Calculated properties

Formula  Functional  Minimum interfacial distance [Å]  Interfacial dipole energy [eV]
hexagonal Ti₂AlC(0001)/trigonal BaMg₂Bi₂(0001)  r²SCAN+rVV10  2.91  1.64